First-principles data

Within DFT-r2SCAN, kesterite Cu2BeSnSe4 is found to have an ε_s of 13.3.